Computed values

Q: What does PET-OMat-S (machine-learned potential) give for HfZr3Ta4N4 (space group I4mm)?
A: The compression modulus is 203 GPa.

Task: estimate the HSE result for orthorhombic FeF4 (space group Cmmm, No. 65) (uniaxially strained by +0.75% along [100]) (remark: not the ground state).
Answer: magnetization M 0.00 μB per atom

Q: What does GGA-PBEsol give for hexagonal Sn2CGe (space group P6_3mc, No. 186)?
A: The min. optical phonon freq. at Γ (imag. as negative) is 35.39 cm-1.

Task: estimate the GGA-PBEsol result for trigonal Mg3AuCu2 (space group P-3m1, No. 164).
Answer: compression modulus 82 GPa

Task: estimate the GFN1-xTB (tight binding) result for Ge5Si (space group P21).
Answer: VRH shear modulus G 38.19 GPa, polycrystalline Young's modulus (Hill) 94.28 GPa, polycrystalline Poisson's ratio ν (Hill average) 0.234, empirical Vickers hardness estimate 5.767 GPa, longitudinal sound velocity v_l (polycrystalline) 4.726 km s⁻¹ and v_t (polycrystal) 2.784 km s⁻¹

Q: What does r²SCAN give for tetragonal MoPd2 (space group I4/mmm, No. 139)?
A: The ρ is 11.33 g/cm^3, the mean nearest-neighbour distance is 2.713 angstrom, the lattice constant a is 3.299 angstrom, the cell length c is 8.316 angstrom and the average nearest-neighbor distance at the 10-coordinate Mo site is 2.725 angstrom.

Q: What does HSE give for La4Mg3Ga (space group R-3m)?
A: The V/N is 30.1 Å³ per atom.

Task: estimate the DFT-LDA result for orthorhombic Al5N2P2As (space group Imm2, No. 44).
Answer: effective mass of electrons 0.37 m0

Q: What does r²SCAN give for cubic CmCo2 (space group Fd-3m, No. 227) (lattice adopted from CmPt2) (remark: without LO-TO splitting)?
A: The highest Γ-point phonon frequency is 162 cm-1.

Task: estimate the r²SCAN result for orthorhombic MgSiO3 (space group Ibam, No. 72) ([001], [010] shear strain component = +3.38%).
Answer: strain energy E_s 2.463 meV atom⁻¹ and shear stress 1.685 GPa

Task: estimate the AM05 result for tetragonal LaCu4Zn2 (space group I4/mmm, No. 139) (remark: doubtful: it includes the strain energy of another functional's geometry).
Answer: ΔE_f -0.18 eV/atom

Q: What does PET-OMat-S+D3(BJ) (machine-learned potential) give for rhombohedral Cd2Zn3S2Te3 (space group R3m, No. 160) (biaxially strained by +0.8% in the (0001) plane)?
A: The strain energy E_s is 1.051 meV atom⁻¹ and the average in-plane normal stress (+ tensile, − compressive) is 0.753 GPa.

Q: What does HSE give for trigonal PtCu3Ag2 (space group P-3m1, No. 164) (in the unit cell of NiCu3Ag2)?
A: The density of states N(E) averaged over approximately E_F ± 0.2 eV is 0.248 states/eV per atom.

Q: What does PET-MAD-S 1.6+D3(BJ) (machine-learned potential) give for tetragonal BaYTe2F (space group P4/mmm, No. 123) (remark: without LO-TO splitting)?
A: The highest Γ-point phonon frequency is 379 cm-1.

Task: estimate the MACE-MPA-0 (machine-learned potential) result for cubic LiAgSe (space group F-43m, No. 216) (remark: without LO-TO splitting).
Answer: highest Γ-point phonon frequency 191 cm-1

Q: What does PBEsol+D3(BJ) give for monoclinic AgCdI3 (space group C2/m, No. 12)?
A: The V/N is 30.9 Å³ per atom.